First-principles data

[a mean-field microkinetic model on RPBE//rev-vdW-DF2 (worse than guessing on published processes)] thermal atomic layer deposition of Mo on Mo(110) using Mo((CH₃)₃CN)2Cl₂ followed by CH₃OH, doses: 10 Pa for 2 s then 100 Pa for 10 s, with 5 s purges (remark: this model missed its lab check; the model has no sink for the precursor's carbon, so any that stays limits growth; no growth of Mo, with solid C favoured; that may be false, as this functional puts deposition too far uphill): net Mo growth per cycle (100 °C) = 0.00 atoms/nm², net Mo growth per cycle (200 °C) = 0.00 atoms/nm²
[a mean-field microkinetic model on r²SCAN+rVV10//rev-vdW-DF2 (worse than guessing on published processes)] thermal ALD of Mo3Si on Si-terminated Mo3Si(110) from MoCl4, then SiCl4, then H2, doses: 10 Pa for 2 s then 100 Pa for 10 s then 100 Pa for 10 s, with 5 s purges (remark: this model missed its lab check; self-limited growth; the amount may depend on the film's assumed reach): net Mo growth per cycle (300 °C) = 1.6 atoms/nm², net Si growth per cycle (300 °C) = 0.37 atoms/nm², net Mo growth per cycle (400 °C) = 1.2 atoms/nm², net Si growth per cycle (400 °C) = 0.39 atoms/nm²
[a mean-field microkinetic model on optB88-vdW//rev-vdW-DF2 (worse than guessing on published processes)] thermal ALD of MoSi₂ on Si-terminated tetragonal MoSi₂(112) using Mo(C₆H₆)₂ and then SiH₄, doses: 10 Pa for 2 s then 100 Pa for 10 s, with 5 s purges (remark: this model missed its lab check; the model has no sink for the precursor's carbon, so any that stays limits growth; saturation is unsure, as dense layers rebuild the surface; no growth of MoSi2; that may be false, as this functional puts deposition too far uphill; the lack of growth may be false, as a ligand can't leave in the model): net Mo growth per cycle (200 °C) = 0.00 atoms/nm², net Si growth per cycle (200 °C) = 0.00 atoms/nm²